Calculated properties

| Formula | System | Theory | Remark | Result |
|---|---|---|---|---|
| amorphous indium gallium zinc oxide with an atomic ratio of In:Ga:Zn = 3:1:1 | In atom (with a share of the trapped electrons; neighbours O at 2.08, 2.14, 2.23 and 2.28 Å; nearest metal In at 2.76 Å; 2.11 Å from the defect) at an O vacancy holding one H (charge -1; as H on metal; the missing O was bonded to 2 In and 1 Zn; nearest metals In at 1.6 Å, In at 2.1 Å, In at 2.2 Å, Zn at 2.6 Å and Zn at 3.1 Å) | DFT (r2SCAN) | such values missed their lab check, which had only other elements; a learned potential made the glass; it may ionize in a larger cell; metals trap two of the electrons, and in HSE06 such forms are almost never as stable as charge +1 | quadrupole coupling C_Q of ¹¹⁵In -241 MHz; field-gradient asymmetry η 0.07 |
| amorphous In-Ga-Zn oxide (In:Ga:Zn = 1:1:2) | In atom (bonded to 5 O at 2.04 to 2.30 Å), defect-free, quenched sample 4 | r2SCAN with semicore states | such values missed their lab check, which had only other elements; a learned potential made the glass | quadrupole coupling C_Q of ¹¹⁵In 363 MHz |